DFT results

compound  symmetry  case  theory  remark  result
BBiCaS4  C2/m, #12  -  PET-OMAD-S (machine-learned potential)  -  E_form -0.88 eV atom⁻¹
Zr3IrNi2Zn3  P-62m  -  r2SCAN+rVV10  -  E_form -0.49 eV atom⁻¹
BaLaSi2Zn2  P-3m1, #164  -  HSE06  -  electronic density of states near the Fermi level (within about 0.2 eV) 0.461 states/eV per atom; G_VRH 45.75 GPa; Hill-averaged Young's modulus 109.6 GPa; second-order elastic constant C11 140.4 GPa; second-order elastic constant C12 26.21 GPa; second-order elastic constant C13 29.25 GPa
Mg4N6NbP  Cm, #8  -  r2SCAN  -  average Nb-site bond length (4 nearest neighbors) 1.944 angstrom
Cd5HgTe6  P3m1, #156  -  PBEsol  -  G_VRH 13.69 GPa; Hill-averaged Young's modulus 36.98 GPa; second-order elastic constant C11 60.66 GPa; second-order elastic constant C12 34.37 GPa; second-order elastic constant C13 27.52 GPa
RhSn2  I4/mcm, #140  +1% biaxial strain in the (110) plane  HSE06  without LO-TO splitting  top zone-centre optical mode 226 cm-1
In2Te2Zn3  R-3m, #166  on the lattice of Ni3In2Te2  PBEsol  doubtful  electronic density of states near the Fermi level (within about 0.2 eV) 0.355 states/eV per atom
Ra2YPO6  Fm-3m  -  PBEsol  -  lowest optical-branch frequency at the BZ center (negative for an imaginary mode) 109.2 cm-1; orientationally averaged electronic relative permittivity εr,∞ 4.619; isotropically averaged refractive index n(λ → ∞) 2.149; extraordinary minus ordinary refractive index 0.000